When F on O's site next to Mg on Al's site in θ-Al2O3 (C2/m) (in its lowest form at each charge) is calculated with HSEsol (remark: its two charges lie on unlike sites or axes; not checked against measurements), the ε(−2/0) − E_v is 6.41 eV, the pressure coefficient of ε(0/-2) − E_V is 13 meV/GPa and the d[E_C − ε(0/-2)]/dP is 31 meV/GPa.

We ran r2SCAN with HSE06 band edges + a polaron self-interaction correction on yttrium on the zirconium site (Y_Zr) in ZrHfO4 (P2_1) (chemically ordered alloy) (remark: the carriers may be the host's own; a charge may not be stable; less sure for a partly filled d or f shell; the host's gap may be too narrow; the carriers probably lie mostly on the host's atoms; this method missed its lab check) and found that its ε(0/+1) − E_v is 0.71 eV.

When Mg on Hf's site next to Ta on Hf's site in monoclinic HfO2 (P21/c) (in its lowest form at each charge) is calculated with r2SCAN (remark: the pair may not be bound; one charge would lose its carrier to a band; not checked against measurements), the ε(−3/−2) − E_v is 4.77 eV, the pressure coefficient of ε(-2/-3) − E_V is 30 meV/GPa and the d[E_C − ε(-2/-3)]/dP is -24 meV/GPa.

When zirconium on the magnesium site (Zr_Mg) in ZnMgSe2 (P-4m2) (chemically ordered alloy) is calculated with r2SCAN+rVV10 with HSE06 band edges (remark: less sure for a partly filled d or f shell; the host's gap may be too narrow), the ε(+1/+2) − E_v is 1.60 eV, the E_c − ε(+1/+2) is 1.35 eV, the ε(0/+1) − E_v is 2.58 eV and the E_c − ε(0/+1) is 0.36 eV.